We ran r²SCAN on Ti at the Σ7 (21-30)[0001] symmetric tilt grain boundary in hcp Ru (substituting on the most compressed Ru site, one solute atom per 0.61 nm²) (remark: this method missed its lab check) and found that its segregation energy from a substitutional site in bulk Ru (negative if bound) is -0.43 eV.
We ran RPBE on Zn segregated to the coincidence interface between Ru(0001) and Si-terminated 3C-SiC(111) (A = 0.76 nm² per solute, coincidence lattice of 4:3 surface meshes, azimuthal rotation 30°, SiC strained by 1.4% and 1.4%) (remark: not checked against measurements; an idealized interface, with no sites tried inside the SiC) and found that its segregation energy from a substitutional site in bulk Ru (negative if bound) (most stable site) is -0.71 eV.